Simulation summary

Within r2SCAN meta-GGA, RaPdF6 (R-3m) is found to have an electrons per atom (filled shells, Pd 4d) of 7.5, a band centre from the valence band top (filled shells, Pd 4d) of -3.26 eV, an electrons per atom (filled shells, F 2p) of 5.6 and a band centre from the valence band top (filled shells, F 2p) of -2.49 eV.
Pd7ZnBi2As2 (C2/m) was studied in r2SCAN meta-GGA, where its electrons per atom (filled shells, Pd 4d) equals 9.3, its band centre from the Fermi level (filled shells, Pd 4d) equals -3.06 eV, its electrons per atom (filled shells, Zn 3d) equals 10, its band centre from the Fermi level (filled shells, Zn 3d) equals -6.90 eV, its electrons per atom (filled shells, Bi 6s) equals 1.8 and its band centre from the Fermi level (filled shells, Bi 6s) equals -10.86 eV.
Gd4Sb3 (I-43d) was studied in r2SCAN+rVV10, where its electrons per atom (filled shells, Gd 5d) equals 2.2, its band centre from the Fermi level (filled shells, Gd 5d) equals -2.43 eV, its electrons per atom (filled shells, Gd 4f) equals 7.0, its band centre from the Fermi level (filled shells, Gd 4f) equals -5.90 eV, its electrons per atom (filled shells, Sb 5s) equals 1.5 and its band centre from the Fermi level (filled shells, Sb 5s) equals -9.69 eV.
Rb2CuTaTe4 (Fddd) was studied in r2SCAN+rVV10, where its electrons per atom (filled shells, Te 5s) equals 1.8, its band centre from the valence band top (filled shells, Te 5s) equals -10.92 eV, its electrons per atom (filled shells, Te 5p) equals 4.6 and its band centre from the valence band top (filled shells, Te 5p) equals -2.43 eV.
Within r2SCAN meta-GGA, BaSrAl4O8 (Imm2) is found to have an electrons per atom (filled shells, Ba 5p) of 5.9, a band centre from the valence band top (filled shells, Ba 5p) of -10.41 eV, an electrons per atom (filled shells, Al 3p) of 0.7, a band centre from the valence band top (filled shells, Al 3p) of -2.83 eV, an electrons per atom (filled shells, O 2p) of 5.3 and a band centre from the valence band top (filled shells, O 2p) of -1.77 eV.
C16H36N4NiO4P2S4 (P-1) was studied in r2SCAN+rVV10, where its electrons per atom (filled shells, C 2p) equals 2.9, its band centre from the valence band top (filled shells, C 2p) equals -5.61 eV, its electrons per atom (filled shells, P 3p) equals 1.3, its band centre from the valence band top (filled shells, P 3p) equals -7.21 eV, its electrons per atom (filled shells, O 2p) equals 4.5 and its band centre from the valence band top (filled shells, O 2p) equals -5.37 eV.
K2Cu3P4O12F4 (P2_1/c) was studied in r2SCAN+U, where its electrons per atom (filled shells, K 3p) equals 6.0, its band centre from the valence band top (filled shells, K 3p) equals -11.02 eV, its electrons per atom (filled shells, Cu 3d) equals 9.2, its band centre from the valence band top (filled shells, Cu 3d) equals -3.25 eV, its electrons per atom (filled shells, P 3p) equals 1.0 and its band centre from the valence band top (filled shells, P 3p) equals -5.35 eV.
Within r2SCAN meta-GGA, Y4RhSe3 (Cmmm) is found to have an electrons per atom (filled shells, Y 4d) of 2.0, a band centre from the Fermi level (filled shells, Y 4d) of -3.07 eV, an electrons per atom (filled shells, Rh 4d) of 8.4, a band centre from the Fermi level (filled shells, Rh 4d) of -2.57 eV, an electrons per atom (filled shells, Se 4p) of 4.7 and a band centre from the Fermi level (filled shells, Se 4p) of -4.66 eV.
Within r2SCAN meta-GGA, BaMgO2 (P4/nmm) is found to have an electrons per atom (filled shells, Ba 5p) of 5.9, a band centre from the valence band top (filled shells, Ba 5p) of -10.99 eV, an electrons per atom (filled shells, O 2p) of 5.5 and a band centre from the valence band top (filled shells, O 2p) of -1.33 eV.
Within r2SCAN+rVV10, C12H16N2O6S2 (P2_1/c) is found to have an electrons per atom (filled shells, C 2p) of 2.9, a band centre from the valence band top (filled shells, C 2p) of -4.75 eV, an electrons per atom (filled shells, H 1s) of 0.6, a band centre from the valence band top (filled shells, H 1s) of -6.20 eV, an electrons per atom (filled shells, O 2p) of 4.9 and a band centre from the valence band top (filled shells, O 2p) of -3.26 eV.
C7H8FNO2S (P2_1/c) was studied in r2SCAN+rVV10, where its electrons per atom (filled shells, N 2p) equals 4.0, its band centre from the valence band top (filled shells, N 2p) equals -4.92 eV, its electrons per atom (filled shells, S 3p) equals 1.5, its band centre from the valence band top (filled shells, S 3p) equals -6.86 eV, its electrons per atom (filled shells, F 2p) equals 5.3 and its band centre from the valence band top (filled shells, F 2p) equals -5.63 eV.
KNiIrF6 (Imma) was studied in r2SCAN+U, where its electrons per atom (filled shells, F 2p) equals 5.6 and its band centre from the valence band top (filled shells, F 2p) equals -5.14 eV.